At the rev-vdW-DF2 level, SiF(CH3)2(ads) → SiFCH3(ads) + CH3(ads) on Ir(111) shows a r(Si···C) of the scissile bond in the transition structure of 2.01 angstrom, a ν‡ (magnitude of the imaginary frequency, fixed slab) of 90 1/cm, a transition-state net Bader charge of the adsorbate of 0.54 e and a ZPVE correction to the forward barrier height of -0.02 eV. At the rev-vdW-DF2 level, the reaction cyclo[CH(Si)CHCHCHCH]* → (Cp)* + Si* on Ru/Si-terminated CsCl-type RuSi(110) shows a r(Si···C) of the scissile bond in the transition structure of 2.43 angstrom, a ν‡ (magnitude of the imaginary frequency, fixed slab) of 40 1/cm, a transition-state net Bader charge of the adsorbate of -0.22 e and a ZPVE correction to the forward barrier height of -0.03 eV. At the rev-vdW-DF2 level, the reaction Si(CH3)2(N(C(CH3)(NCH3))(CH3))* → Si(CH3)(N(C(CH3)(NCH3))(CH3))* + CH3* on Ni(111) shows a r(Si···C) of the scissile bond in the transition structure of 2.48 angstrom, a ν‡ (magnitude of the imaginary frequency, fixed slab) of 134 1/cm, a transition-state net Bader charge of the adsorbate of 0.20 e and a ZPVE correction to the forward barrier height of -0.06 eV. According to rev-vdW-DF2, SiCl(CH3)2(ads) → SiClCH3(ads) + CH3(ads) on Ru(0001) has a r(Si···C) of the scissile bond in the transition structure of 2.21 angstrom, a ν‡ (magnitude of the imaginary frequency, fixed slab) of 172 1/cm, a transition-state net Bader charge of the adsorbate of 0.09 e and a ZPVE correction to the forward barrier height of -0.04 eV. At the rev-vdW-DF2 level, the reaction cyclo[CH(Si)CHCHCHCH]* → (Cp)* + Si* on Si-terminated C54-TiSi2(111) (remark: the surface itself rearranges) shows a r(Si···C) of the scissile bond in the transition structure of 2.40 angstrom, a ν‡ (magnitude of the imaginary frequency, fixed slab) of 65 1/cm, a transition-state net Bader charge of the adsorbate of -0.45 e and a ZPVE correction to the forward barrier height of -0.03 eV. According to rev-vdW-DF2, SiF(CH3)2(ads) → SiFCH3(ads) + CH3(ads) on W(110) has a r(Si···C) of the scissile bond in the transition structure of 2.31 angstrom, a ν‡ (magnitude of the imaginary frequency, fixed slab) of 111 1/cm, a transition-state net Bader charge of the adsorbate of -0.56 e and a ZPVE correction to the forward barrier height of -0.05 eV. According to rev-vdW-DF2, the formation of C5H5* and SiH3* from cyclo[CH(SiH3)CHCHCHCH]* on PtSi(011) with Si termination (lattice constants b < a < c) has a r(Si···C) of the scissile bond in the transition structure of 2.08 angstrom, a ν‡ (magnitude of the imaginary frequency, fixed slab) of 122 1/cm, a transition-state net Bader charge of the adsorbate of -0.10 e and a ZPVE correction to the forward barrier height of -0.07 eV. According to rev-vdW-DF2, the reaction cyclo[CH(SiI3)CHCHCHCH]* → (Cp)* + SiI3* on Si-terminated TaSi2(10-12) has a r(Si···C) of the scissile bond in the transition structure of 2.33 angstrom, a ν‡ (magnitude of the imaginary frequency, fixed slab) of 132 1/cm, a transition-state net Bader charge of the adsorbate of -0.90 e and a ZPVE correction to the forward barrier height of -0.05 eV. According to rev-vdW-DF2, SiH(CH3)2(ads) → SiHCH3(ads) + CH3(ads) on Mo(110) has a r(Si···C) of the scissile bond in the transition structure of 2.36 angstrom, a ν‡ (magnitude of the imaginary frequency, fixed slab) of 203 1/cm, a transition-state net Bader charge of the adsorbate of -0.59 e and a ZPVE correction to the forward barrier height of -0.06 eV. At the rev-vdW-DF2 level, the reaction cyclo[CH(Si)CHCHCHCH]* → (Cp)* + Si* on Si-terminated MnP-type RhSi(011) (axes b < a < c) shows a r(Si···C) of the scissile bond in the transition structure of 2.59 angstrom, a ν‡ (magnitude of the imaginary frequency, fixed slab) of 246 1/cm, a transition-state net Bader charge of the adsorbate of -0.29 e and a ZPVE correction to the forward barrier height of -0.05 eV. At the rev-vdW-DF2 level, cyclo[CH(SiCl3)CHCHCHCH]* ⟶ (Cp)* + SiCl3* on NiSi2(111) with Si termination shows a r(Si···C) of the scissile bond in the transition structure of 2.10 angstrom, a ν‡ (magnitude of the imaginary frequency, fixed slab) of 43 1/cm, a transition-state net Bader charge of the adsorbate of -0.58 e and a ZPVE correction to the forward barrier height of -0.05 eV. At the rev-vdW-DF2 level, the reaction cyclo[CH(SiH)CHCHCHCH]* → (Cp)* + SiH* on Ni/Si-terminated NiSi(111) shows a r(Si···C) of the scissile bond in the transition structure of 2.65 angstrom, a ν‡ (magnitude of the imaginary frequency, fixed slab) of 165 1/cm, a transition-state net Bader charge of the adsorbate of -0.93 e and a ZPVE correction to the forward barrier height of -0.03 eV.